cadmium oxide (P42/mnm) by optB88-vdW -> shear modulus (Hill average) 9.87 GPa, Young's modulus (Hill average) 28.49 GPa, energy relative to the zinc blende structure 21.57 meV/atom, Poisson's ratio (Hill average) 0.443